Calculations on a nitrogen-for-sulfur substitution (site 1 of 4) in WMo$_{2}$SnS$_{8}$ in P$\bar{6}$m2 (1 in 24) with r2SCAN+D3(BJ)-ATM yield a theoretical electronic gap between occupied and empty levels of 0.000 eV.
Calculations on neutral lithium on the niobium site in ferroelectric LiNbO$_{3}$ in R3c (40-atom cell) with HSE06 yield a theoretical electronic gap between occupied and empty levels of 0.000 eV, a total magnetic moment per cell of 4 Bohr magnetons and a maximum spin magnetic moment on a single atom of 0.880 Bohr magnetons.
Calculations on a neutral Rh vacancy in YRhF6 in R-3 (32-atom cell) with DD-RSH-CAM yield a theoretical electronic gap between occupied and empty levels of 5.244 eV, a total magnetic moment per cell of 3 Bohr magnetons and a maximum spin magnetic moment on a single atom of 0.879 Bohr magnetons.
With PBEsol, we obtain for N substituting for O in BeCdO2 in I-42d (3.12% N) a theoretical electronic gap between occupied and empty levels of 0.388 eV.
Calculations on a neutral Ga vacancy (site 7 of 7) in Ga7P2Sb5 in Cm (42-atom cell) with optB88-vdW yield a theoretical electronic gap between occupied and empty levels of 0.000 eV.
With HSE06, we obtain for the neutral iodine self-interstitial in HgTl$_{2}$SnI$_{4}$ in C2/m (24-atom cell) a theoretical electronic gap between occupied and empty levels of 0.000 eV.
Calculations on Mo2STe3 in P3m1 with rVV10 yield a theoretical electronic gap between occupied and empty levels of 0.000 eV.
Calculations on a phosphorus-for-sulfur substitution (site 1 of 7) in ordered Mg$_{0.25}$Zn$_{0.75}$S$_{0.875}$Se$_{0.125}$ in Pm (1 in 14) with PBEsol yield a theoretical electronic gap between occupied and empty levels of 0.000 eV.
With HSE06, we obtain for neutral arsenic on the indium site in ordered In$_{0.5}$Ga$_{0.5}$As$_{0.5}$Sb$_{0.5}$ in I2$_{1}$2$_{1}$2$_{1}$ (32-atom cell) a theoretical electronic gap between occupied and empty levels of 0.000 eV.
Calculations on a neutral O interstitial in Cs4FeO3 in P-1 (32-atom cell) with evGW0@r2SCAN yield a theoretical electronic gap between occupied and empty levels of 1.568 eV.
With HISS, we obtain for N substituting for O (next to 3 Sn) in Mn2Sn3O8 in C2/m (1 in 16) a theoretical electronic gap between occupied and empty levels of 1.467 eV, a total magnetic moment per cell of 19 Bohr magnetons and a maximum spin magnetic moment on a single atom of 4.365 Bohr magnetons.
Calculations on a neutral Al vacancy (site 1 of 4) in Al7P2As5 in I-4m2 (70-atom cell) with HISS yield a theoretical electronic gap between occupied and empty levels of 1.031 eV, a total magnetic moment per cell of 3 Bohr magnetons and a maximum spin magnetic moment on a single atom of 0.341 Bohr magnetons.